SOGGA run on AgCuZn (I4mm, tetragonal) finished: volume = 13.7 Å³/atom
MS-PBEl run on ordered NaAl0.5Ga0.5S2 (I-4, tetragonal) finished: hole mass (harmonic mean over directions) = 0.838 m_e
HISS run on Ag3AlAu (Cm, monoclinic) finished: theoretical band gap = 0.00 eV
PET-OMat-S (machine-learned potential) run on Sc3CuGa5 (P-62m) (remark: without LO-TO splitting) finished: highest zone-center phonon = 233 cm-1
PET-OMAD-S (machine-learned potential) run on SnPbGe2 (P-4m2) finished: elastic constant C44 = 22.16 GPa, Poisson's ratio (Hill average) = 0.325, longitudinal speed of sound in a polycrystal = 3.200 km/s, transverse speed of sound in a polycrystal = 1.628 km/s, elastic Debye temperature = 174.7 K
r2SCAN meta-GGA run on Eu2BiSb2 (Immm) finished: formation energy = -0.96 eV/atom
PET-OMat-S (machine-learned potential) run on HfCoGe2 (P4/nmm), +3% biaxial strain in the (110) plane finished: lowest optical phonon at the zone centre (negative if imaginary) = 78.18 cm⁻¹
PBEsol+DMFT run on Cu2O3Sr (Cmmm, orthorhombic), under an applied pressure of 5 GPa finished: theoretical band gap = 1.17 eV
HSE06 hybrid DFT run on ordered In0.25Ga0.5Al0.25P (Amm2, orthorhombic) finished: theoretical smallest direct gap = 2.160 eV
mBJ run on HfSiC2 (P3m1), -0.5% uniaxial strain along [0001] finished: theoretical band gap = 2.04 eV
GGA-PBEsol run on P2SrZn2 (P-3m1, trigonal), under an applied pressure of 12 GPa finished: change in volume = -12.03 %
PET-MAD-S 1.6 (machine-learned potential) run on NbV3W2 (P3m1) finished: bulk modulus = 173 GPa